DFT results

revPBE+D3 run on Al3Ni2Ce (P6/mmm) finished: V/N = 15.5 A^3/atom
rVV10 run on BaV2O6·H2O (P212121) finished: V/N = 13.7 A^3/atom